Computed values

| Formula | System | Functional | Remark | Isotropic hyperfine coupling constant of ¹⁷⁷Hf [MHz] | Axial part (A∥ − A_iso)/2 of the ¹⁷⁷Hf hyperfine tensor [MHz] |
|---|---|---|---|---|---|
| ferroelectric orthorhombic hafnium oxide | Al(Hf)-N(O) complex, charge +1, spin 1/2, on the O site with 3 Hf at a mean 2.10 Å, about C1 symmetry, nucleus: Hf with 6 O at 2.03 to 2.20 Å and 1 N at 2.34 Å, 2.34 Å from the atom with the most spin | hybrid DFT (HSE06) | the electron may be partly the host's own; the isotropic part lacks core polarization | -15.0 | -0.61 |